| Crystal | Case | Theory | Remark | Standard deviation of the initial-state Ti 2p core-level shift across atoms [eV] |
|---|---|---|---|---|
| TiN(001)/a-SiO2/TiN(001) stack with 1.7 extra O atoms per nm² | mean line of the regular Ti atoms inside the electrode in a stack | PBEsol on r2SCAN geometries | one small model of the interface | 0.05 |
| amorphous HfO2 and amorphous SiO2 between TiN(001) electrodes with 1.7 more O per nm² | mean line of the regular Ti atoms inside the electrode in a stack | PBEsol on r2SCAN geometries | one small model of the interface | 0.04 |